Calculated properties

TaN (P-6m2), cleavage on the (10-11) plane, WC-type structure
functional: DFT-r2SCAN
remark: this method missed its lab check; r2SCAN probably overstates the clean faces' magnetism; leaves out plastic flow and lattice trapping
minimum Griffith mode-I fracture toughness over crack-front directions: 2.03 MPa m^0.5
mode I critical stress intensity factor from the Griffith criterion, maximized over crack-front directions: 2.11 MPa m^0.5

gaseous AlMe3(AsH3), name: (arsine)trimethylaluminium
functional: G0W0@ωB97X-D3(BJ)//ωB97X-D3(BJ)
ionisation energy of occupied level 1, counted from the highest, degenerate levels grouped: 9.5 eV

one H sitting in an O vacancy of amorphous Sn-Zn oxide having Sn:Zn = 1:2, charge state 0, H–Zn bond lengths 1.67, 1.69 and 2.00 Å, nearest H–O distance 2.45 Å
functional: DFT-r2SCAN
remark: a learned potential made the glass
net atomic charge of H from Bader analysis: -0.43 e

the gas-phase reaction Nb(SiH3)Cl4 → NbCl4 + SiH3
functional: a collision-limit estimate on ωB97M(2)//PBE0-D3(BJ)
remark: not checked against measurements
upper bound on log10(k∞/s⁻¹) at 200 °C: 2.5